First-principles data

Calculations on Sn$_2$TeSe$_4$S$_2$ in C2 with PET-OMat-S+D3(BJ) (machine-learned potential) yield a bulk modulus of 33 GPa.
With DFT (r2SCAN), we obtain for TaNbAsP in Pc (+1.5% biaxial strain in the (010) plane, other dimensions held) a minimum optical phonon frequency ω$_{min}$ at the Γ point (imaginary modes negative) of 115.6 cm⁻¹.
Calculations on TiNbAl in Imm2 with hybrid DFT (HSE06) yield a theoretical E$_g$ of 0.0 eV.
With DFT (PBEsol), we obtain for WP$_2$ in Immm a DOS within ~0.2 eV of E$_F$ of 0.437 states/eV per atom, a directionally averaged bare plasma frequency of 3.889 eV and a (ρλ)_avg over directions of 15.90 10⁻¹⁶ Ω m².
Calculations on Al$_3$NPAs in P3m1 (+2% uniaxial strain along [1-100], other dimensions held) with vdW-DF2 yield a theoretical E$_g$ of 0.0 eV.
Calculations on KTlPb$_2$Cl$_6$ in R3 (+3% biaxial strain in the (10-10) plane) with DFT (r2SCAN) yield a strain energy per atom of 3.317 meV per atom and an average in-plane stress (σ$_{xx}$ + σ$_{yy}$)/2 (tensile > 0) of 0.548 GPa.
Calculations on CsKNa$_2$S$_2$ in P4mm with DFT (PBEsol) yield a total (electronic + ionic) dielectric constant of 10.
With SevenNet-0 (machine-learned potential), we obtain for Hg$_2$SnGeSb$_4$ in I-4 a G$_H$ of 7.13 GPa, a Hill-averaged Young's modulus of 20.07 GPa, a C$_{11}$ of 43.03 GPa, a C$_{12}$ of 33.41 GPa, a C$_{13}$ of 32.43 GPa and a C$_{33}$ of 43.12 GPa.
With TM, we obtain for HfTiMoPd in P4mm an atomic volume of 17 A^3/atom.
With DFT (PBEsol), we obtain for GaAl2PBi2 in Imm2 (remark: without LO-TO splitting) a highest phonon wavenumber at q = 0 (without LO–TO splitting) of 413 cm⁻¹.
Calculations on BaMnWO6 in P312 (-2% uniaxial strain along [11-20]) with hybrid DFT (HSE06) yield a maximum local spin moment of 2.748 Bohr magnetons, a strain energy per atom of 2.799 meV per atom and an applied uniaxial stress (σ > 0 for tension) of -3.056 GPa.
With DFT (r2SCAN), we obtain for Mg$_4$SSe$_3$ in Pm-3m (-1.5% uniaxial strain along [001], other dimensions held) a theoretical E$_g$ (direct) of 2.571 eV.
With DFT (PBEsol), we obtain for BeZn$_3$S$_4$ in R3m (remark: without LO-TO splitting) a highest phonon wavenumber at q = 0 (without LO–TO splitting) of 592 cm⁻¹.
With DFT (r2SCAN), we obtain for CoNiSi$_2$ in Pmn2$_1$ an atomic volume of 12 A^3/atom.
With DFT (r2SCAN), we obtain for TbRu₂B₂ in I4/mmm, #139 a net spin moment of 1.2 μB per atom.
With AM05, we obtain for Co$_2$PdPt$_5$ in I4/mmm (+2.4% uniaxial strain along [001]) a net spin moment of 0.7 μB per atom.